- HgTa$_{2}$S$_{4}$ in No. 1: r2SCAN+rVV10 D$_{calc}$ 7.80 g cm⁻³, E$_{hull}$ (compound itself excluded from the hull) 5 meV atom⁻¹, E$_{coh}$ per atom 5.29 eV per atom, DOS(E$_{F}$) 0.34 per eV per atom
- alpha-niobium hemicarbide in No. 62: r²SCAN D$_{calc}$ 7.78 g cm⁻³, E$_{hull}$ (compound itself excluded from the hull) -65 meV atom⁻¹, E$_{coh}$ per atom 7.42 eV per atom, DOS(E$_{F}$) 0.20 per eV per atom; vs expt.: Nb2C (Mo2C type, hexagonal, P63/mmc): density = 7.85 g/cm³ (calculated from the lattice); Nb2C (hexagonal, P63/mmc): cohesive energy = 8.1 eV per atom (atomization energy from thermochemical data at 298 K)
- Sc$_{2}$AuGa in No. 225: r²SCAN D$_{calc}$ 7.69 g cm⁻³, E$_{hull}$ (compound itself excluded from the hull) 26 meV atom⁻¹, E$_{coh}$ per atom 4.32 eV per atom, DOS(E$_{F}$) 0.48 per eV per atom
- Pd(SeO$_{3}$)$_{2}$ in No. 14: r2SCAN+rVV10 D$_{calc}$ 4.77 g cm⁻³, E$_{hull}$ (compound itself excluded from the hull) -56 meV atom⁻¹, E$_{coh}$ per atom 3.72 eV per atom
- KVO3 in Cm: r²SCAN D$_{calc}$ 3.42 g cm⁻³, E$_{hull}$ (compound itself excluded from the hull) 72 meV atom⁻¹, E$_{coh}$ per atom 5.27 eV per atom; vs expt.: KVO3 (orthorhombic, Pbcm): density = 2.9 g/cm³ (directly measured)
- NiNbF8 in P-1: r2SCAN+rVV10 D$_{calc}$ 3.92 g cm⁻³, E$_{hull}$ (compound itself excluded from the hull) 22 meV atom⁻¹, E$_{coh}$ per atom 4.67 eV per atom
- Y$_{3}$InAs$_{2}$Te$_{2}$ in No. 166: r²SCAN D$_{calc}$ 5.61 g cm⁻³, E$_{hull}$ (compound itself excluded from the hull) 44 meV atom⁻¹, E$_{coh}$ per atom 4.58 eV per atom, DOS(E$_{F}$) 0.11 per eV per atom
- Ir4Be3Zn in P4/mmm: r²SCAN D$_{calc}$ 15.54 g cm⁻³, E$_{hull}$ (compound itself excluded from the hull) 23 meV atom⁻¹, E$_{coh}$ per atom 5.64 eV per atom, DOS(E$_{F}$) 0.57 per eV per atom
- LiGeVO$_{4}$ in No. 74: r2SCAN+U D$_{calc}$ 4.74 g cm⁻³, E$_{hull}$ (compound itself excluded from the hull) -17 meV atom⁻¹
- orthorhombic chromium(III) molybdate: r²SCAN D$_{calc}$ 3.57 g cm⁻³, E$_{hull}$ (compound itself excluded from the hull) -27 meV atom⁻¹, E$_{coh}$ per atom 5.61 eV per atom
- NiCo3Sn6Te6 in P1: r²SCAN D$_{calc}$ 7.37 g cm⁻³, E$_{hull}$ (compound itself excluded from the hull) 15 meV atom⁻¹, E$_{coh}$ per atom 3.46 eV per atom, DOS(E$_{F}$) 0.27 per eV per atom
- Rh$_{2}$SbTe in No. 187: r2SCAN+rVV10 D$_{calc}$ 9.77 g cm⁻³, E$_{hull}$ (compound itself excluded from the hull) 36 meV atom⁻¹, E$_{coh}$ per atom 4.67 eV per atom, DOS(E$_{F}$) 0.51 per eV per atom
- copper(I) orthovanadate in No. 121: GGA-PBEsol D$_{calc}$ 5.64 g cm⁻³, E$_{hull}$ (compound itself excluded from the hull) 57 meV atom⁻¹
- LiSiB in No. 216: r²SCAN D$_{calc}$ 2.45 g cm⁻³, E$_{hull}$ (compound itself excluded from the hull) 38 meV atom⁻¹, E$_{coh}$ per atom 4.32 eV per atom
- Au$_{6}$PbSn in No. 129: GGA-PBEsol D$_{calc}$ 15.87 g cm⁻³, E$_{hull}$ (compound itself excluded from the hull) 72 meV atom⁻¹, DOS(E$_{F}$) 0.47 per eV per atom
- SrBi2Se4 in R-3m: r2SCAN+rVV10 D$_{calc}$ 6.59 g cm⁻³, E$_{hull}$ (compound itself excluded from the hull) 37 meV atom⁻¹, E$_{coh}$ per atom 3.50 eV per atom
- CuNb7S16 in P2/c: optB88-vdW D$_{calc}$ 4.36 g cm⁻³, E$_{hull}$ (compound itself excluded from the hull) 51 meV atom⁻¹, DOS(E$_{F}$) 0.57 per eV per atom
- Tl$_{2}$Ag$_{2}$TiTe$_{4}$ in No. 132: r2SCAN+rVV10 D$_{calc}$ 6.94 g cm⁻³, E$_{coh}$ per atom 3.31 eV per atom
- BaZr$_{6}$Sn in No. 63: r²SCAN D$_{calc}$ 6.13 g cm⁻³, E$_{hull}$ (compound itself excluded from the hull) 91 meV atom⁻¹, E$_{coh}$ per atom 5.09 eV per atom, DOS(E$_{F}$) 1.08 per eV per atom
- RbFe$_{12}$Co$_{14}$Ga$_{4}$ in No. 156: r²SCAN D$_{calc}$ 7.44 g cm⁻³, E$_{hull}$ (compound itself excluded from the hull) 53 meV atom⁻¹, E$_{coh}$ per atom 4.51 eV per atom, DOS(E$_{F}$) 0.31 per eV per atom
- trilithium vanadate in No. 215: r2SCAN+rVV10 D$_{calc}$ 2.73 g cm⁻³, E$_{hull}$ (compound itself excluded from the hull) 25 meV atom⁻¹, E$_{coh}$ per atom 5.20 eV per atom
- GaAsSe in No. 166: r²SCAN D$_{calc}$ 4.71 g cm⁻³, E$_{hull}$ (compound itself excluded from the hull) 45 meV atom⁻¹, E$_{coh}$ per atom 3.19 eV per atom
- rhombohedral KDyTe2 in #166: r2SCAN+rVV10 D$_{calc}$ 5.46 g cm⁻³, E$_{hull}$ (compound itself excluded from the hull) -158 meV atom⁻¹
- Gd$_{7}$AlNbV$_{7}$O$_{32}$ in No. 8: HSE06 D$_{calc}$ 5.40 g cm⁻³, E$_{hull}$ (compound itself excluded from the hull) 70 meV atom⁻¹
- CuBeTe$_{2}$ in No. 115: optB86b-vdW D$_{calc}$ 5.76 g cm⁻³, E$_{hull}$ (compound itself excluded from the hull) 49 meV atom⁻¹, DOS(E$_{F}$) 0.47 per eV per atom
- NaCa$_{6}$GdF$_{16}$ in No. 187: r²SCAN D$_{calc}$ 4.12 g cm⁻³, E$_{hull}$ (compound itself excluded from the hull) 183 meV atom⁻¹
- Ac2NiN in Cmcm: r²SCAN D$_{calc}$ 9.50 g cm⁻³, E$_{hull}$ (compound itself excluded from the hull) 32 meV atom⁻¹, E$_{coh}$ per atom 4.85 eV per atom, DOS(E$_{F}$) 0.49 per eV per atom
- red lead (Pb$_{3}$O$_{4}$): r²SCAN D$_{calc}$ 8.67 g cm⁻³, E$_{hull}$ (compound itself excluded from the hull) -26 meV atom⁻¹, E$_{coh}$ per atom 4.00 eV per atom; vs expt.: density = 9.1 g/cm³ (298 K), cohesive energy = 3.3927 eV per atom (tetragonal, 0 K)
- LaYAl$_{2}$O$_{6}$ in No. 31: r²SCAN D$_{calc}$ 5.92 g cm⁻³, E$_{hull}$ (compound itself excluded from the hull) 26 meV atom⁻¹, E$_{coh}$ per atom 6.83 eV per atom
- CaZr12C8O8 in R-3m: r²SCAN D$_{calc}$ 5.49 g cm⁻³, E$_{hull}$ (compound itself excluded from the hull) 98 meV atom⁻¹, E$_{coh}$ per atom 7.39 eV per atom, DOS(E$_{F}$) 0.09 per eV per atom
- SbOF$_{3}$ in No. 11: r2SCAN+rVV10 D$_{calc}$ 5.01 g cm⁻³, E$_{hull}$ (compound itself excluded from the hull) 5 meV atom⁻¹, E$_{coh}$ per atom 3.83 eV per atom
- Sn$_{5}$Se$_{9}$ in No. 166: r2SCAN+rVV10 D$_{calc}$ 5.67 g cm⁻³, E$_{hull}$ (compound itself excluded from the hull) 48 meV atom⁻¹, E$_{coh}$ per atom 3.38 eV per atom